{"formula": "post-reaction complex of the ligand exchange Ti(CH3)Cl3 + BH3 → TiHCl3 + BH2CH3 in the gas phase", "case": "spin singlet", "xc": "ωB97X-D3(BJ)", "Ti–C separation for the bond that undergoes scission in the reaction [Å]": 3.69, "Mayer bond order for the titanium–carbon bond that undergoes cleavage in the reaction": 0.00, "B–H separation for the bond that undergoes scission in the reaction [Å]": 1.27, "Mayer bond order for the boron–hydrogen bond that undergoes cleavage in the reaction": 0.64, "d(Ti–H) for the bond formed by the reaction [Å]": 1.91, "Ti-H Mayer bond order (bond formed by the reaction)": 0.32}
{"formula": "gas-phase electron–BH(AsH3) collision process yielding the B(AsH3)⁺ fragment ion, a neutral H atom and 2 free electrons", "xc": "ωB97M-V//ωB97X-D3(BJ)", "remark": "not checked against measurements; a ground state's spin is unsure; a species has a lower, rearranged form; the neutral has a lower form", "thermochemical onset at 0 K [eV]": 10.15}
{"formula": "ordered Hf0.5Zr0.5O2", "sg": "Pc, No. 7", "case": "Pt substitutional on Hf (Pt_Hf), net spin moment: 0 μB for charge -2, 1 μB for charge -3, metastable defect configuration for charge -2", "xc": "HISS", "remark": "it has rearranged away from the named sites; one charge is never the lowest (negative U); this method missed its lab check", "charge-state transition level (2-/3-) referenced to the VBM [eV]": 4.83, "charge-state transition level (2-/3-) under the CBM [eV]": 1.67}
{"formula": "gas-phase dissociative ionization e⁻ + GaCp → Ga⁺ + Cp + 2 e⁻", "xc": "PBE0-D3(BJ)//ωB97X-D3(BJ)", "remark": "not checked against measurements", "thermochemical onset at 0 K [eV]": 9.63}
{"formula": "Cl_O in amorphous In-Zn oxide (In:Zn = 5:1)", "case": "at an O site originally bonded to Zn at 2.04 Å, In at 2.27 Å, In at 2.32 Å, In at 2.43 Å, In at 2.53 Å", "xc": "r2SCAN", "remark": "a learned potential made the glass; not checked against measurements; one site in one model; in a larger cell the conduction band may take its electrons", "charge-state transition level (+/-) under the CBM [eV]": -1.32}
{"formula": "Nb,N-codoped polar orthorhombic Hf0.5Zr0.5O2 (Pca2₁) with Nb on 12.5% of cation sites and N on 6.25% of anion sites", "case": "unstressed, one Hf14Zr14Nb4O60N4 SQS, uniform polarization inversion, SA-type oxygen displacement across the cation planes, Pbcm structure on the path", "xc": "HSE06 on r2SCAN+rVV10 geometries", "remark": "not checked against measurements", "energy barrier for polarization reversal [meV per formula unit]": 154.8}
{"formula": "reaction Ti(N(CH3)2)* → Ti(CH3NCH2)* + H* on Al-terminated γ-TiAl(110)", "xc": "optB88-vdW//rev-vdW-DF2", "remark": "the same calculation in rev-vdW-DF2 missed its lab check; the barrier may be too low, as DFT didn't follow the whole path", "transition-state energy relative to the adsorbed reactant [eV]": 0.58}
{"formula": "amorphous In-Zn oxide (In:Zn = 2:1)", "case": "H on metal at an O vacancy holding one H (charge +1)", "xc": "LAK on r2SCAN geometries", "remark": "such values missed their lab check, which had only other elements; a learned potential made the glass; some sites include a lasting rearrangement of the glass", "mean abs(C_Q) for ²H over 6 sites [MHz]": 0.063, "smallest ²H NMR quadrupolar coupling magnitude C_Q in a set of 6 sites [MHz]": 0.050, "upper end of the range of ²H C_Q magnitudes at 6 sites [MHz]": 0.069, "²H NQCC (C_Q) magnitude scatter (1σ, N = 6 sites) [MHz]": 0.007}
{"formula": "gas-phase dissociative ionization e⁻ + Et2O → CH3CH2OCH2CH2 + H⁺ + 2 e⁻", "case": "parent molecule: diethyl ether", "xc": "CCSD(T)//ωB97X-D3(BJ)", "thermochemical onset at 0 K [eV]": 17.93}
{"formula": "InGaZnO4", "sg": "P2/m, No. 10", "case": "O–Ga complex (O_i–Ga_Zn), Ga and Zn ordered in rows, charge -1, C1 symmetry, atom: the defect's O, with 2 Ga and 1 Zn as neighbours", "xc": "r2SCAN", "remark": "further local modes may be missing", "on-site force constant along the stiffest axis (all other atoms fixed) [eV/Å²]": 41.7, "on-site IFC (intermediate axis, other atoms fixed) [eV/Å²]": 18.9, "smallest eigenvalue of the on-site force-constant matrix with all other atoms held fixed [eV/Å²]": 3.15}
{"formula": "LiLuSn", "sg": "P63mc", "case": "r2SCAN structure", "xc": "r2SCAN", "a-axis ρ₀λ figure of merit in the constant-mean-free-path approximation [×10⁻¹⁶ Ω m²]": 49.9, "product of bulk resistivity and electron mean free path for current along c, with constant mean free path [×10⁻¹⁶ Ω m²]": 59.8, "resistivity scaling figure of merit ρλ (constant-λ approximation, from orientation-averaged σ) [×10⁻¹⁶ Ω m²]": 52.8}
{"formula": "Si32P4O74 supercell representing PSG with Si/P = 8", "case": "one HCl molecule", "xc": "r2SCAN+rVV10", "remark": "not checked against measurements; the glass is a bond-switching model; for the intact gas, which may also react with the glass", "median over 5 cells of the minimum solution energy (relative to the free gas, negative if bound) [eV]": -0.47, "dissolution energy at the most favorable site including zero-point energy (referenced to the free gas, negative for binding, median across 5 cells) [eV]": -0.42}
{"formula": "beta-Si3N4", "case": "C at an interstitial site (C_i), total magnetic moment 2 μB for q = 0 and 1 μB for q = -1", "xc": "HSE06", "remark": "other motions may carry the capture; such barriers missed their lab check, and real ones can be far lower", "Marcus barrier height for electron trapping at the defect with charge 0 [eV]": 0.64}
{"formula": "gaseous InMe(OH)⁺", "case": "singlet, cation of: hydroxo(methyl)indium", "xc": "ωB97X-D3(BJ)", "charge on the In atom from Hirshfeld population analysis (HPA) [e]": 1.05, "Hirshfeld partial charge on the methyl (Me) ligand [e]": 0.10, "Hirshfeld partial charge of the OH fragment [e]": -0.15}
{"formula": "Si(110) with a monolayer of H (one on each outermost Si atom)", "case": "etch step (*Si)(*SiH)SiF2 + HF(g) + NH3(g) → (*Si)SiF3 + *SiH2 + NH3(g) (HF breaking the Si-Si chain bond, with NH3 as the proton's relay; once the site has reacted with 1 HF), supercell cross-section 1.25 nm²", "xc": "transition-state theory on r2SCAN+rVV10", "remark": "this method missed its lab check on barriers", "log10 of the rate constant of crossing the barrier in s⁻¹ (from an intermediate, 25 °C)": 1.5, "log10 of the rate constant of crossing the barrier in s⁻¹ (from an intermediate, 250 °C)": 6.6, "log10 of the rate constant of crossing the barrier in s⁻¹ (from an intermediate, 600 °C)": 9.4}
{"formula": "CCH2CH2C adsorbed on Ir(211)", "xc": "rev-vdW-DF2", "remark": "this method missed its lab check", "formation energy referenced to gas-phase CH4 and H2 [eV]": 2.52}
{"formula": "YAG (Y3Al5O12)", "sg": "Ia-3d, No. 230", "case": "Ni substitutional on Al (Ni_Al), Wyckoff 16a site with 6 O neighbours, mean distance 1.92 Å, chemical potentials set to the elemental phases", "xc": "r2SCAN with HSE06 band edges", "remark": "not checked against measurements", "formation energy for E_F in the middle of the band gap [eV]": 5.76, "most stable charge state with the Fermi level at midgap [e]": -1}
{"formula": "non-crystalline In–Ga–Zn oxide with [In]:[Ga]:[Zn] = 1:1:2", "case": "O atom (bonded to 1 In, 1 Ga and 2 Zn; to 1 In, 1 Ga and 1 Zn without the defect; 3.47 Å from the defect) at an O vacancy holding two H (charge +2; as one H on metal and a hydroxyl; the missing O was bonded to 2 In and 2 Zn; nearest metals In at 2.0 Å, Zn at 2.5 Å, In at 2.8 Å, Zn at 3.1 Å and Zn at 3.5 Å)", "xc": "LAK on r2SCAN geometries", "remark": "such values missed their lab check; a learned potential made the glass", "¹⁷O quadrupolar coupling constant C_Q [MHz]": -0.93}
{"formula": "θ-Al2O3", "sg": "C2/m, No. 12", "case": "Al vacancy defect (Vac_Al), charge +1, spin 1, on the Al site with 4 O at a mean 1.77 Å, about C1 symmetry, nucleus: O with 4 Al at 1.80 to 2.04 Å, 2.63 Å from the atom with the most spin", "xc": "r2SCAN on HSE06 geometries", "remark": "the state is in doubt; in a test radical the isotropic part was over 25% off the all-electron value", "¹⁷O hyperfine coupling (A_xx + A_yy + A_zz)/3 [MHz]": -4.19, "b(¹⁷O) in A∥ = a + 2b [MHz]": -3.33}
{"formula": "reaction SnF2Br(g) + e⁻ → SnFBr⁺(g) + F⁻(g) + e⁻", "xc": "ωB97M-V//ωB97X-D3(BJ)", "remark": "not checked against measurements", "thermochemical onset at 0 K [eV]": 9.59}
{"formula": "hydroxylated monoclinic HfO2(-111), with 2.3 terminal OH and 2.3 bridging OH per nm²", "case": "reaction O-H* + AlMe2(OiPr) → O-AlMe(OiPr)* + CH4 (first ligand exchange), slab area 1.31 nm² per cell", "xc": "r2SCAN+rVV10", "remark": "charges from the smooth valence density", "transition-state Bader charge of the reacting hydrogen atom [e]": 0.53, "transition-state Bader charge of the reacting aluminum atom [e]": 2.42, "transition-state Bader charge of the reacting carbon atom [e]": -0.62}
{"formula": "[Zn(C2H4O7P2)(H2O)4]²⁻ in aqueous solution", "case": "octahedral, singlet, ligand bound by 2 phosphoryl O, protonated at alcohol O; ligand, in any protonation state: 1-hydroxyethane-1,1-diphosphonate", "xc": "B3LYP-D4/C-PCM with 12 explicit outer waters", "average Zn–O(phosphoryl) bond length [Å]": 2.064, "mean Zn–O(aqua) distance [Å]": 2.167, "number of hydrogen bonds donated to outer-sphere water molecules": 4, "no. of H-bonds accepted from outer H₂O": 11}
{"formula": "post-reaction complex of the ligand exchange MoF5 + Al(CH3)3 → Mo(CH3)F4 + Al(CH3)2F in the gas phase", "case": "in the doublet electronic state", "xc": "r2SCAN-D4//ωB97X-D3(BJ) (ωB97X-V for some structures)", "remark": "not checked against measurements", "ΔH_298 with respect to the isolated reactants [kJ mol⁻¹]": -232.8}
{"formula": "Ru", "sg": "P63/mmc, No. 194", "case": "(0001) intrinsic stacking fault of type I2 with an N interstitial", "xc": "RPBE on r2SCAN geometries", "remark": "not checked against measurements", "ΔE_seg, most favourable site in the fault, negative values favouring segregation [eV]": -1.623}